Relaxed structures from a DFT study of the reaction Ta(NMe2)5 → Ta(NMe2)4* + NMe2* (dissociative adsorption) on bare Cu(111)

They can include metastable forms and reference structures, such as a clean host or a free molecule. Learned potentials proposed many of the starting structures, and made any amorphous part.

A slab (C10Cu64H30N5Ta), relaxed in r2SCAN+rVV10 with the first 32 atoms held:
110
Lattice="10.07 0 0 -5.035 8.7209 0 0 0 27.5" pbc="T T F"
Cu 0 1.454 6
Cu 2.518 1.454 6
Cu 5.035 1.454 6
Cu 7.553 1.454 6
Cu -1.259 3.634 6
Cu 1.259 3.634 6
Cu 3.776 3.634 6
Cu 6.294 3.634 6
Cu -2.517 5.814 6
Cu 0 5.814 6
Cu 2.517 5.814 6
Cu 5.035 5.814 6
Cu -3.776 7.994 6
Cu -1.259 7.994 6
Cu 1.259 7.994 6
Cu 3.776 7.994 6
Cu 1.259 0.727 8.055
Cu 3.776 0.727 8.055
Cu 6.294 0.727 8.055
Cu 8.811 0.727 8.055
Cu 0 2.907 8.055
Cu 2.517 2.907 8.055
Cu 5.035 2.907 8.055
Cu 7.552 2.907 8.055
Cu -1.259 5.087 8.055
Cu 1.259 5.087 8.055
Cu 3.776 5.087 8.055
Cu 6.294 5.087 8.055
Cu -2.518 7.267 8.055
Cu 0 7.267 8.055
Cu 2.518 7.267 8.055
Cu 5.035 7.267 8.055
Cu 2.507 0.005 10.104
Cu 5.028 0.004 10.097
Cu 7.544 0.006 10.104
Cu 10.062 0.004 10.105
Cu 1.25 2.183 10.1
Cu 3.767 2.186 10.1
Cu 6.286 2.182 10.102
Cu 8.803 2.181 10.101
Cu -0.007 4.367 10.101
Cu 2.511 4.365 10.101
Cu 5.023 4.364 10.098
Cu 7.546 4.364 10.092
Cu -1.266 6.545 10.101
Cu 1.248 6.546 10.098
Cu 3.767 6.547 10.098
Cu 6.285 6.55 10.097
Cu -0.009 1.46 12.143
Cu 2.507 1.46 12.144
Cu 5.02 1.456 12.13
Cu 7.545 1.457 12.15
Cu -1.271 3.635 12.122
Cu 1.253 3.635 12.129
Cu 3.766 3.634 12.144
Cu 6.288 3.644 12.121
Cu -2.531 5.815 12.121
Cu -0.009 5.825 12.145
Cu 2.502 5.824 12.126
Cu 5.024 5.825 12.122
Cu -3.788 8.001 12.15
Cu -1.265 8.002 12.132
Cu 1.247 8 12.14
Cu 3.765 7.999 12.144
H 7.349 1.64 14.498
H 4.002 3.843 14.455
H -0.282 5.582 14.479
H -3.623 7.778 14.503
H -0.96 3.951 14.661
H 4.678 5.474 14.654
H 5.785 2.325 14.972
H -2.063 7.092 14.99
C 4.179 4.662 15.192
C -0.464 4.758 15.208
C 6.702 1.888 15.366
C -2.984 7.527 15.377
H 0.535 4.406 15.515
H 3.177 5.01 15.494
H 6.464 0.926 15.846
H -0.808 1.918 15.815
H 4.522 7.5 15.808
H -2.751 8.488 15.862
N 7.377 2.79 16.268
N 4.965 4.216 16.304
N -1.256 5.195 16.32
N -3.667 6.622 16.27
H 4.01 2.321 16.378
H -0.307 7.092 16.419
C 8.634 2.182 16.68
C 5.144 7.231 16.676
Ta 6.888 4.705 16.788
C 4.267 3.171 17.03
C -0.564 6.234 17.059
H 8.439 1.248 17.227
H 5.336 8.162 17.228
H -0.868 2.851 17.327
H 4.57 6.56 17.316
H 3.324 3.554 17.447
H 0.379 5.849 17.476
H 4.875 2.788 17.852
H -1.176 6.605 17.883
N 6.881 4.701 18.765
H 7.21 2.634 18.96
H -3.519 6.768 18.966
C 7.074 3.518 19.582
C -3.388 5.882 19.585
H 6.206 3.349 20.235
H 7.956 3.626 20.228
H 5.795 5.772 20.224
H -2.525 6.049 20.245

A slab (C10Cu64H30N5Ta), relaxed in r2SCAN+rVV10 with the first 32 atoms held:
110
Lattice="10.07 0 0 -5.035 8.7209 0 0 0 27.5" pbc="T T F"
Cu 0 1.454 6
Cu 2.518 1.454 6
Cu 5.035 1.454 6
Cu 7.553 1.454 6
Cu -1.259 3.634 6
Cu 1.259 3.634 6
Cu 3.776 3.634 6
Cu 6.294 3.634 6
Cu -2.517 5.814 6
Cu 0 5.814 6
Cu 2.517 5.814 6
Cu 5.035 5.814 6
Cu -3.776 7.994 6
Cu -1.259 7.994 6
Cu 1.259 7.994 6
Cu 3.776 7.994 6
Cu 1.259 0.727 8.055
Cu 3.776 0.727 8.055
Cu 6.294 0.727 8.055
Cu 8.811 0.727 8.055
Cu 0 2.907 8.055
Cu 2.517 2.907 8.055
Cu 5.035 2.907 8.055
Cu 7.552 2.907 8.055
Cu -1.259 5.087 8.055
Cu 1.259 5.087 8.055
Cu 3.776 5.087 8.055
Cu 6.294 5.087 8.055
Cu -2.518 7.267 8.055
Cu 0 7.267 8.055
Cu 2.518 7.267 8.055
Cu 5.035 7.267 8.055
Cu 2.507 0.005 10.104
Cu 5.029 0.005 10.096
Cu 7.544 0.006 10.105
Cu 10.062 0.005 10.107
Cu 1.248 2.183 10.101
Cu 3.766 2.186 10.098
Cu 6.287 2.183 10.101
Cu 8.802 2.182 10.103
Cu -0.007 4.367 10.1
Cu 2.51 4.366 10.101
Cu 5.022 4.365 10.098
Cu 7.545 4.364 10.091
Cu -1.267 6.545 10.101
Cu 1.249 6.546 10.097
Cu 3.767 6.548 10.099
Cu 6.285 6.55 10.099
Cu -0.011 1.462 12.149
Cu 2.505 1.462 12.14
Cu 5.017 1.457 12.126
Cu 7.543 1.459 12.149
Cu -1.27 3.639 12.124
Cu 1.251 3.637 12.132
Cu 3.764 3.636 12.14
Cu 6.285 3.648 12.121
Cu -2.53 5.814 12.122
Cu -0.008 5.825 12.141
Cu 2.504 5.823 12.131
Cu 5.023 5.824 12.128
Cu -1.262 8.002 12.128
Cu 1.248 7.999 12.139
Cu 3.766 7.999 12.145
Cu -3.788 8.002 12.15
H 7.111 1.671 14.372
H -3.355 7.774 14.379
H 3.903 3.759 14.641
H -0.86 4.071 14.649
H -0.14 5.691 14.633
H 4.624 5.378 14.658
H 5.633 2.404 15.017
H -1.873 7.043 15.015
C 6.575 1.944 15.309
C 4.129 4.634 15.287
C -0.364 4.814 15.278
C -2.814 7.501 15.313
H -0.915 1.87 15.429
H 4.678 7.575 15.457
H 0.615 4.408 15.584
H 3.153 5.04 15.597
H 6.37 0.989 15.817
H -2.607 8.456 15.821
N 7.385 2.823 16.119
N -3.617 6.62 16.127
C 8.651 2.15 16.37
N 4.954 4.274 16.409
N -1.185 5.17 16.404
C 5.19 7.292 16.392
H -0.279 7.076 16.648
H 4.044 2.37 16.655
Ta 6.92 4.721 16.743
H 8.475 1.214 16.92
H -0.742 2.775 16.949
H -4.7 8.225 16.945
H 4.517 6.663 16.973
C 4.279 3.281 17.227
C -0.51 6.165 17.221
H 3.324 3.677 17.604
H 0.447 5.771 17.596
H 4.895 2.993 18.08
H -1.126 6.451 18.075
N 6.923 4.719 18.712
H 8.214 3.071 18.887
H 5.631 6.364 18.898
C 7.676 3.779 19.517
C 6.175 5.657 19.523
H -1.662 4.301 20.149
H 7.011 3.208 20.18
H 5.449 5.133 20.161
H -3.226 6.229 20.181

A slab (C10Cu64H30N5Ta), relaxed in r2SCAN+rVV10 with the first 32 atoms held:
110
Lattice="10.07 0 0 -5.035 8.7209 0 0 0 27.5" pbc="T T F"
Cu 0 1.454 6
Cu 2.518 1.454 6
Cu 5.035 1.454 6
Cu 7.553 1.454 6
Cu -1.259 3.634 6
Cu 1.259 3.634 6
Cu 3.776 3.634 6
Cu 6.294 3.634 6
Cu -2.517 5.814 6
Cu 0 5.814 6
Cu 2.517 5.814 6
Cu 5.035 5.814 6
Cu -3.776 7.994 6
Cu -1.259 7.994 6
Cu 1.259 7.994 6
Cu 3.776 7.994 6
Cu 1.259 0.727 8.055
Cu 3.776 0.727 8.055
Cu 6.294 0.727 8.055
Cu 8.811 0.727 8.055
Cu 0 2.907 8.055
Cu 2.517 2.907 8.055
Cu 5.035 2.907 8.055
Cu 7.552 2.907 8.055
Cu -1.259 5.087 8.055
Cu 1.259 5.087 8.055
Cu 3.776 5.087 8.055
Cu 6.294 5.087 8.055
Cu -2.518 7.267 8.055
Cu 0 7.267 8.055
Cu 2.518 7.267 8.055
Cu 5.035 7.267 8.055
Cu 2.509 0.006 10.099
Cu 5.025 0.003 10.098
Cu 7.542 0.003 10.094
Cu 10.061 0.004 10.099
Cu 1.25 2.184 10.102
Cu 3.764 2.187 10.104
Cu 6.283 2.182 10.097
Cu 8.804 2.185 10.098
Cu -0.008 4.366 10.1
Cu 2.509 4.366 10.103
Cu 5.022 4.366 10.106
Cu 7.546 4.366 10.099
Cu -1.267 6.547 10.099
Cu 1.248 6.545 10.097
Cu 3.769 6.544 10.106
Cu 6.283 6.545 10.104
Cu -0.01 1.456 12.14
Cu 2.501 1.459 12.148
Cu 5.016 1.455 12.129
Cu 7.546 1.452 12.124
Cu -1.267 3.636 12.137
Cu 1.246 3.638 12.138
Cu 6.29 3.636 12.12
Cu -2.522 5.818 12.132
Cu -0.012 5.821 12.141
Cu 2.495 5.823 12.135
Cu 5.023 5.819 12.148
Cu -3.786 8.005 12.135
Cu -1.273 8.001 12.139
Cu 1.244 7.999 12.134
Cu 3.761 8.006 12.134
Cu 3.759 3.639 12.15
H 5.076 5.761 14.17
H 6.576 2.7 14.61
H -0.795 3.332 14.595
H 3.747 3.758 14.571
H -1.195 5.732 14.64
H 5.191 1.611 14.807
H 6.837 0.992 15.002
C 6.191 1.863 15.203
C 5.031 5.94 15.28
H 4.114 6.53 15.435
H 5.897 6.554 15.532
C -0.882 3.316 15.699
C 3.818 3.962 15.664
C -1.25 5.672 15.742
H 2.918 4.545 15.914
H -1.258 2.335 15.987
N 5.024 4.686 15.972
H 0.134 3.442 16.098
H -0.232 5.838 16.123
H -1.89 6.481 16.093
H 3.777 3.008 16.188
N -1.758 4.377 16.157
N 6.167 2.188 16.614
H 4.594 0.832 16.99
Ta 6.61 4.102 17.142
H 6.21 0.186 17.278
C 5.595 1.094 17.367
H 4.324 6.309 17.769
H 5.341 7.76 17.903
N 6.364 5.915 18.035
H 8.409 1.977 18.25
C 5.194 6.731 18.269
H 5.508 1.356 18.42
H -2.346 7.451 18.522
H -1.694 5.809 18.662
C -2.586 6.419 18.814
N 6.989 3.347 18.982
C 7.934 2.267 19.187
H 4.97 6.808 19.344
H 7.455 1.37 19.609
H -1.348 2.572 19.889
H -2.809 6.427 19.891
H 5.652 4.529 20.081
C 6.32 3.68 20.22
H 5.722 2.835 20.596
H 7.043 3.932 21.01

A slab (C10Cu64H30N5Ta), relaxed in r2SCAN+rVV10 with the first 32 atoms held:
110
Lattice="10.07 0 0 -5.035 8.7209 0 0 0 27.5" pbc="T T F"
Cu 0 1.454 6
Cu 2.518 1.454 6
Cu 5.035 1.454 6
Cu 7.552 1.454 6
Cu -1.259 3.634 6
Cu 1.259 3.634 6
Cu 3.776 3.634 6
Cu 6.294 3.634 6
Cu -2.518 5.814 6
Cu 0 5.814 6
Cu 2.518 5.814 6
Cu 5.035 5.814 6
Cu -3.776 7.994 6
Cu -1.259 7.994 6
Cu 1.259 7.994 6
Cu 3.776 7.994 6
Cu 1.259 0.727 8.056
Cu 3.776 0.727 8.056
Cu 6.294 0.727 8.056
Cu 8.811 0.727 8.056
Cu 0 2.907 8.056
Cu 2.518 2.907 8.056
Cu 5.035 2.907 8.056
Cu 7.552 2.907 8.056
Cu -1.259 5.087 8.056
Cu 1.259 5.087 8.056
Cu 3.776 5.087 8.056
Cu 6.294 5.087 8.056
Cu -2.518 7.267 8.056
Cu 0 7.267 8.056
Cu 2.518 7.267 8.056
Cu 5.035 7.267 8.056
Cu 2.512 0.005 10.099
Cu 5.027 0.003 10.103
Cu 7.543 0.003 10.099
Cu 10.06 0.003 10.101
Cu 1.252 2.183 10.1
Cu 3.768 2.184 10.107
Cu 6.283 2.184 10.102
Cu 8.804 2.182 10.097
Cu -0.007 4.367 10.102
Cu 2.512 4.363 10.106
Cu 5.024 4.362 10.103
Cu 7.545 4.364 10.096
Cu -1.266 6.545 10.106
Cu 1.247 6.545 10.105
Cu 3.768 6.545 10.097
Cu 6.285 6.546 10.095
Cu -0.008 1.457 12.138
Cu 2.504 1.455 12.145
Cu 5.025 1.453 12.144
Cu 7.539 1.454 12.129
Cu -1.269 3.636 12.122
Cu 1.249 3.634 12.132
Cu 6.291 3.64 12.133
Cu -2.536 5.814 12.131
Cu 2.507 5.821 12.134
Cu 5.023 5.822 12.123
Cu -3.783 8.002 12.128
Cu -1.27 8.003 12.144
Cu 1.249 8.001 12.145
Cu 3.763 7.999 12.136
Cu 3.768 3.635 12.152
Cu -0.012 5.822 12.151
H 4.08 3.468 14.309
H -0.361 5.925 14.323
H 7.253 2.233 14.662
H -3.527 7.159 14.671
H -1.05 2.169 14.761
H 4.776 7.219 14.755
H -0.537 4.304 15.023
H 4.252 5.086 15.02
H 5.1 1.587 15.259
C 4.176 4.03 15.27
C -0.459 5.358 15.279
H -1.375 7.804 15.285
C 8.088 2.077 15.351
C 5.703 7.311 15.353
H 8.054 1.033 15.705
H -4.339 8.353 15.712
H 3.229 3.851 15.803
H 0.486 5.532 15.817
N 5.315 3.558 16.02
N -1.599 5.827 16.031
C 5.149 2.126 16.221
C -1.432 7.257 16.243
N 8.05 3.022 16.439
N 5.734 6.362 16.438
H 4.201 1.925 16.741
Ta 6.892 4.691 16.688
H 3.636 6.47 16.748
H 5.966 1.708 16.805
H 0.075 2.911 16.762
H -0.488 7.453 16.772
H -2.253 7.672 16.825
C -0.874 2.803 17.308
C 4.583 6.577 17.3
H -0.892 1.782 17.717
H 4.597 7.597 17.713
H -0.87 3.51 18.138
H 4.573 5.867 18.128
N 6.887 4.688 18.657
H 6.081 2.757 18.823
H -2.371 6.615 18.836
C 6.416 3.578 19.457
C -2.718 5.796 19.465
H 7.213 3.201 20.113
H 5.575 3.881 20.097
H -1.888 5.487 20.115
H -3.522 6.177 20.11

A slab (C10Cu64H30N5Ta), relaxed in r2SCAN+rVV10 with the first 32 atoms held:
110
Lattice="10.07 0 0 -5.035 8.7209 0 0 0 27.5" pbc="T T F"
Cu 0 1.454 6
Cu 2.518 1.454 6
Cu 5.035 1.454 6
Cu 7.553 1.454 6
Cu -1.259 3.634 6
Cu 1.259 3.634 6
Cu 3.776 3.634 6
Cu 6.294 3.634 6
Cu -2.517 5.814 6
Cu 0 5.814 6
Cu 2.517 5.814 6
Cu 5.035 5.814 6
Cu -3.776 7.994 6
Cu -1.259 7.994 6
Cu 1.259 7.994 6
Cu 3.776 7.994 6
Cu 1.259 0.727 8.055
Cu 3.776 0.727 8.055
Cu 6.294 0.727 8.055
Cu 8.811 0.727 8.055
Cu 0 2.907 8.055
Cu 2.517 2.907 8.055
Cu 5.035 2.907 8.055
Cu 7.552 2.907 8.055
Cu -1.259 5.087 8.055
Cu 1.259 5.087 8.055
Cu 3.776 5.087 8.055
Cu 6.294 5.087 8.055
Cu -2.518 7.267 8.055
Cu 0 7.267 8.055
Cu 2.518 7.267 8.055
Cu 5.035 7.267 8.055
Cu 5.034 0.031 10.111
Cu 7.546 0.003 10.078
Cu 10.065 0.004 10.075
Cu -1.265 2.222 10.105
Cu 1.248 2.198 10.08
Cu 3.788 2.178 10.093
Cu 6.285 2.195 10.132
Cu 5.054 4.347 10.121
Cu -0.031 4.366 10.103
Cu 2.497 4.367 10.072
Cu -3.751 6.519 10.12
Cu -1.276 6.523 10.112
Cu 1.227 6.535 10.091
Cu 3.777 6.538 10.078
Cu -2.517 8.718 10.073
Cu 7.524 4.345 10.224
Cu 7.611 1.43 12.068
Cu 0.003 1.456 12.084
Cu 2.495 1.454 12.063
Cu 1.232 3.661 12.124
Cu 3.705 3.674 12.054
Cu 2.51 5.832 12.096
Cu 5.032 5.821 12.103
Cu -3.78 8 12.076
Cu -1.255 7.991 12.09
Cu 1.264 7.98 12.096
Cu 3.784 7.984 12.108
Cu 5.017 1.424 12.222
Cu -0.007 5.809 12.189
Cu -1.241 3.672 12.342
Cu -2.483 5.796 12.297
Cu 6.274 3.602 12.38
N 5.503 2.42 13.88
H 7.344 1.406 14.218
H -0.335 1.795 14.203
H 3.644 3.421 14.183
H 5.55 6.308 14.252
H -3.085 8.173 14.302
H 1.418 1.767 14.488
H 1.949 5.53 14.494
C 4.375 2.799 14.722
C 6.45 1.745 14.758
H 1.915 7.277 14.763
H -1.38 8.005 14.752
C 0.442 1.993 14.95
N -2.523 6.237 14.935
Ta -0.957 4.872 15.036
C -2.391 7.679 15.005
H 3.839 1.912 15.096
H 6.008 4.816 15.094
C 6.145 5.895 15.089
H 5.997 0.857 15.227
C 1.719 6.303 15.232
N 0.384 3.357 15.42
H 6.778 2.424 15.555
H 4.705 3.372 15.605
N 0.337 6.206 15.67
H 0.305 1.266 15.769
H 5.715 6.326 16.005
H -2.653 8.051 16.011
H 2.4 6.186 16.087
H 2.329 3.349 16.247
C 1.284 3.456 16.565
H 0.352 8.082 16.629
H 8.787 2.191 16.704
N -1.898 4.22 16.715
C 0.115 7.032 16.843
H 1.175 4.407 17.082
H -0.917 6.978 17.18
H 1.089 2.654 17.289
H -2.746 6.07 17.308
C 8.343 2.926 17.365
C -2.687 5.034 17.628
H 7.369 2.537 17.692
H 6.36 4.647 17.734
H 0.766 6.707 17.667
H -1.105 3.019 18.266
H -2.23 5.012 18.627

A slab (C10Cu64H30N5Ta), relaxed in r2SCAN+rVV10 with the first 32 atoms held:
110
Lattice="10.07 0 0 -5.035 8.7209 0 0 0 27.5" pbc="T T F"
Cu 0 1.454 6
Cu 2.518 1.454 6
Cu 5.035 1.454 6
Cu 7.553 1.454 6
Cu -1.259 3.634 6
Cu 1.259 3.634 6
Cu 3.776 3.634 6
Cu 6.294 3.634 6
Cu -2.517 5.814 6
Cu 0 5.814 6
Cu 2.517 5.814 6
Cu 5.035 5.814 6
Cu -3.776 7.994 6
Cu -1.259 7.994 6
Cu 1.259 7.994 6
Cu 3.776 7.994 6
Cu 1.259 0.727 8.055
Cu 3.776 0.727 8.055
Cu 6.294 0.727 8.055
Cu 8.811 0.727 8.055
Cu 0 2.907 8.055
Cu 2.517 2.907 8.055
Cu 5.035 2.907 8.055
Cu 7.552 2.907 8.055
Cu -1.259 5.087 8.055
Cu 1.259 5.087 8.055
Cu 3.776 5.087 8.055
Cu 6.294 5.087 8.055
Cu -2.518 7.267 8.055
Cu 0 7.267 8.055
Cu 2.518 7.267 8.055
Cu 5.035 7.267 8.055
Cu 2.513 0.021 10.097
Cu 5.025 0.038 10.113
Cu 7.542 0.012 10.074
Cu 1.267 2.177 10.091
Cu 3.774 2.187 10.123
Cu 8.799 2.177 10.073
Cu 2.536 4.346 10.107
Cu 0.011 4.359 10.078
Cu 7.528 4.361 10.134
Cu -3.769 6.531 10.104
Cu -1.29 6.533 10.109
Cu 1.252 6.548 10.063
Cu 3.772 6.541 10.069
Cu 5.031 8.718 10.075
Cu 6.266 2.215 10.192
Cu 5.032 4.339 10.165
Cu 0.002 1.437 12.098
Cu 7.562 1.443 12.112
Cu -1.194 3.591 12.053
Cu 1.279 3.61 12.131
Cu 0.02 5.815 12.064
Cu 2.51 5.82 12.078
Cu 4.97 5.847 12.076
Cu -3.783 8.014 12.095
Cu -1.276 8.003 12.097
Cu 1.257 7.999 12.073
Cu 3.763 8.006 12.104
Cu 2.517 1.464 12.196
Cu -2.498 5.839 12.225
Cu 4.992 1.481 12.281
Cu 3.759 3.598 12.325
Cu 6.317 3.663 12.381
N 7.073 4.852 13.883
H 7.018 0.963 14.247
H -1.139 3.853 14.192
H 2.844 5.46 14.199
H 5.229 5.863 14.213
H 0.551 7.814 14.294
H 0.556 1.725 14.509
H 1.09 5.49 14.478
C -1.872 4.473 14.73
C 6.122 5.526 14.757
H -1.148 7.974 14.769
H -4.442 8.7 14.774
N 5.027 1.024 14.944
C 2.064 5.265 14.944
Ta 3.46 2.383 15.044
C -0.135 8.302 15.009
C 6.427 1.373 15.089
H 6.558 2.453 15.092
H -1.338 5.359 15.109
C 0.788 0.952 15.245
H -3.499 6.416 15.225
N 2.122 3.903 15.42
H -2.205 3.897 15.611
H 5.791 4.848 15.553
N 2.171 1.049 15.683
H 2.199 5.995 15.761
H 6.866 0.944 16.002
H 0.143 7.927 16.01
H 0.107 1.066 16.1
H 0.177 3.912 16.248
C 1.221 3.807 16.565
H -2.878 7.893 16.64
N 4.402 3.04 16.72
H 3.785 5.069 16.707
C 2.393 0.221 16.854
H 1.332 2.859 17.087
H 3.426 0.276 17.19
H 5.255 1.193 17.312
H 1.417 4.613 17.286
C 4.231 4.335 17.368
C 5.194 2.228 17.632
H 1.743 0.544 17.679
H 6.216 2.618 17.735
H 5.206 4.725 17.692
H 3.611 4.244 18.27
H 4.739 2.25 18.633

A slab (C10Cu64H30N5Ta), relaxed in r2SCAN+rVV10 with the first 32 atoms held:
110
Lattice="10.07 0 0 -5.035 8.7209 0 0 0 27.5" pbc="T T F"
Cu 0 1.454 6
Cu 2.518 1.454 6
Cu 5.035 1.454 6
Cu 7.553 1.454 6
Cu -1.259 3.634 6
Cu 1.259 3.634 6
Cu 3.776 3.634 6
Cu 6.294 3.634 6
Cu -2.517 5.814 6
Cu 0 5.814 6
Cu 2.517 5.814 6
Cu 5.035 5.814 6
Cu -3.776 7.994 6
Cu -1.259 7.994 6
Cu 1.259 7.994 6
Cu 3.776 7.994 6
Cu 1.259 0.727 8.055
Cu 3.776 0.727 8.055
Cu 6.294 0.727 8.055
Cu 8.811 0.727 8.055
Cu 0 2.907 8.055
Cu 2.517 2.907 8.055
Cu 5.035 2.907 8.055
Cu 7.552 2.907 8.055
Cu -1.259 5.087 8.055
Cu 1.259 5.087 8.055
Cu 3.776 5.087 8.055
Cu 6.294 5.087 8.055
Cu -2.518 7.267 8.055
Cu 0 7.267 8.055
Cu 2.518 7.267 8.055
Cu 5.035 7.267 8.055
Cu 2.509 0.009 10.097
Cu 5.034 0.007 10.089
Cu 10.053 0.004 10.095
Cu -1.265 2.204 10.113
Cu 1.256 2.187 10.094
Cu 3.767 2.193 10.096
Cu 6.285 2.205 10.108
Cu -0.034 4.349 10.139
Cu 2.509 4.369 10.099
Cu 5.053 4.362 10.144
Cu 7.55 4.36 10.131
Cu 1.263 6.533 10.093
Cu 3.768 6.535 10.096
Cu 6.27 6.547 10.09
Cu -1.256 6.552 10.082
Cu 2.516 8.709 10.076
Cu 7.546 1.379 12.049
Cu 0.006 1.456 12.115
Cu 2.509 1.468 12.144
Cu 5.013 1.458 12.116
Cu 1.253 3.64 12.138
Cu 3.764 3.648 12.135
Cu 0.003 5.838 12.11
Cu -2.526 5.912 12.057
Cu -3.792 8.026 12.132
Cu -1.259 8.027 12.139
Cu 1.246 7.989 12.122
Cu 2.522 5.821 12.176
Cu 5.007 5.849 12.181
Cu 3.767 7.975 12.165
Cu -1.257 3.641 12.299
Cu 6.278 3.66 12.252
N 7.516 3.652 13.852
H 7.475 1.563 14.147
H -2.411 5.744 14.158
H 0.248 0.723 14.519
H 0.244 5.975 14.483
H 3.008 3.916 14.575
C 7.384 2.498 14.715
C -2.626 4.819 14.709
H 0.75 8.455 14.745
H 4.362 2.901 15.007
H -2.912 7.786 15.005
H 8.734 0.347 15.148
H 6.402 2.466 15.214
H 6.441 4.926 15.151
H 1.269 4.807 15.307
C 9.794 0.335 15.408
C 3.563 3.521 15.432
C 0.815 5.793 15.409
H 8.158 2.503 15.503
H -1.893 4.753 15.534
N 1.797 6.84 15.611
N 5.19 7.71 15.714
C 1.155 8.135 15.719
Ta 3.698 6.477 15.936
H 2.891 2.878 16.019
C -3.455 7.635 15.95
H 6.886 0.175 16.074
H -0.102 1.013 16.257
N 4.106 4.592 16.254
H 0.106 5.773 16.251
H -3.175 6.671 16.372
H 0.321 8.08 16.433
H -3.142 8.43 16.641
H 5.726 3.491 17.028
C 4.873 4.083 17.379
N 3.584 6.942 17.867
H 4.247 3.434 18.006
H 5.251 4.901 17.992
H 1.85 5.755 18.057
H 5.239 8.21 18.104
C 2.516 6.365 18.667
C 4.482 7.71 18.702
H 1.918 7.151 19.148
H 3.928 8.47 19.269
H 4.992 7.071 19.439
H 2.927 5.728 19.462

A slab (C10Cu64H30N5Ta), relaxed in r2SCAN+rVV10 with the first 32 atoms held:
110
Lattice="10.07 0 0 -5.035 8.7209 0 0 0 27.5" pbc="T T F"
Cu 0 1.454 6
Cu 2.518 1.454 6
Cu 5.035 1.454 6
Cu 7.552 1.454 6
Cu -1.259 3.634 6
Cu 1.259 3.634 6
Cu 3.776 3.634 6
Cu 6.294 3.634 6
Cu -2.518 5.814 6
Cu 0 5.814 6
Cu 2.518 5.814 6
Cu 5.035 5.814 6
Cu -3.776 7.994 6
Cu -1.259 7.994 6
Cu 1.259 7.994 6
Cu 3.776 7.994 6
Cu 1.259 0.727 8.056
Cu 3.776 0.727 8.056
Cu 6.294 0.727 8.056
Cu 8.811 0.727 8.056
Cu 0 2.907 8.056
Cu 2.518 2.907 8.056
Cu 5.035 2.907 8.056
Cu 7.552 2.907 8.056
Cu -1.259 5.087 8.056
Cu 1.259 5.087 8.056
Cu 3.776 5.087 8.056
Cu 6.294 5.087 8.056
Cu -2.518 7.267 8.056
Cu 0 7.267 8.056
Cu 2.518 7.267 8.056
Cu 5.035 7.267 8.056
Cu 2.512 0.02 10.11
Cu 5.022 0.009 10.099
Cu 7.538 0.006 10.08
Cu 1.269 2.175 10.105
Cu 3.763 2.177 10.112
Cu 6.282 2.21 10.144
Cu 8.803 2.176 10.076
Cu 5.041 4.348 10.126
Cu 0.007 4.366 10.08
Cu 2.523 4.362 10.093
Cu 7.54 4.373 10.132
Cu -3.769 6.536 10.118
Cu -1.297 6.533 10.142
Cu 1.245 6.549 10.079
Cu 3.763 6.547 10.073
Cu 5.029 8.718 10.085
Cu 0.008 1.442 12.11
Cu 7.557 1.433 12.114
Cu -1.188 3.597 12.051
Cu 1.282 3.625 12.129
Cu 0.01 5.817 12.104
Cu 2.495 5.824 12.118
Cu 4.957 5.85 12.066
Cu -3.784 8.019 12.114
Cu -1.276 8.008 12.137
Cu 1.25 7.997 12.114
Cu 3.757 8.005 12.124
Cu 5.015 1.459 12.159
Cu 3.763 3.615 12.154
Cu 2.524 1.462 12.281
Cu 6.329 3.625 12.274
Cu -2.539 5.84 12.306
N 6.946 4.719 13.887
H -1.16 3.982 14.16
H 5.073 5.653 14.236
H -0.661 1.564 14.446
H 6.448 0.977 14.544
H 0.304 7.468 14.506
H 5.124 7.925 14.547
H 1.658 4.033 14.553
C -2.066 4.201 14.741
C 5.815 5.025 14.75
H 2.813 5.252 15.043
H 5.286 4.118 15.068
H -1.316 7.31 15.17
H 7.707 3.277 15.261
H -3.379 7.559 15.257
C -0.344 7.778 15.342
N 4.585 0.497 15.389
N 1.072 0.846 15.392
C -0.105 1.68 15.394
C 2.2 4.421 15.419
C -4.278 8.162 15.39
C 5.876 1.145 15.473
H 0.151 2.734 15.503
H -1.783 4.937 15.515
Ta 2.901 1.481 15.601
H 5.764 2.224 15.594
H 6.141 5.557 15.658
N 3.032 3.395 16.027
H 1.476 4.82 16.145
H -0.777 1.396 16.217
H 6.467 0.752 16.314
H 0.083 7.382 16.276
H 5.299 7.867 16.329
H 4.24 4.834 16.968
C 3.724 3.897 17.202
N 2.878 0.895 17.526
H 4.47 3.185 17.559
H 4.896 0.344 17.753
H 0.838 1.363 17.795
H 3.017 4.096 18.019
C 4.006 0.512 18.351
C 1.714 1.084 18.376
H 1.484 0.163 18.93
H -1.253 8.313 18.91
H 4.237 1.288 19.097
H 1.892 1.871 19.123
